Q: What does the study of adsorption in BEEF-vdW (on RPBE's structures) give for the (210) surface of TaWB2 (space group P21/m)?
A: The standard deviation of the nitrogen adsorption energy over the BEEF-vdW ensemble is 0.18 eV.

Q: What does the study of adsorption in BEEF-vdW (on RPBE's structures) give for a (0001)-oriented surface of magnesium zirconium carbide Mg6Zr2C (space group P-3m1, trigonal)?
A: The standard deviation of the nitrogen adsorption energy over the BEEF-vdW ensemble is 0.73 eV.

Q: What does the study of adsorption in BEEF-vdW (on RPBE's structures) give for a (0001)-oriented surface of aluminum titanium niobium sulfide AlTi2Nb26S48 (space group P-31m, trigonal) (slab: large)?
A: The standard deviation of the nitrogen adsorption energy over the BEEF-vdW ensemble is 0.21 eV.

Q: What does the study of adsorption in BEEF-vdW (on RPBE's structures) give for intermetallic Fe2CoRu(110) (space group Fm-3m, cubic) (slab: large)?
A: The standard deviation of the nitrogen adsorption energy over the BEEF-vdW ensemble is 0.34 eV, the standard deviation of the oxygen adsorption energy over the BEEF-vdW ensemble is 0.25 eV and the Bayesian error estimate (BEEF-vdW) for the difference in nitrogen and oxygen adsorption energies is 0.23 eV.

Task: estimate the the study of adsorption in BEEF-vdW (on RPBE's structures) result for Pr12N7F2(001) (space group C2/m, monoclinic).
Answer: standard deviation of the nitrogen adsorption energy over the BEEF-vdW ensemble 0.35 eV